[PBEsol] TiN (titanium(III) nitride) in Fm-3m, randomly placed Mo atoms on Ti sites, 2.9 defects per 100 lattice sites, i.e. 6% of the Ti sublattice: typical Mo–Mo nearest-neighbor distance = 4.55 angstrom, typical distance d(Mo–Ti) to the closest Ti atom = 2.89 angstrom, typical distance d(Mo–N) to the closest N atom = 2.14 angstrom, typical Ti–Ti nearest-neighbor distance = 2.95 angstrom, typical distance d(Ti–N) to the closest N atom = 2.09 angstrom, typical N–N nearest-neighbor distance = 2.94 angstrom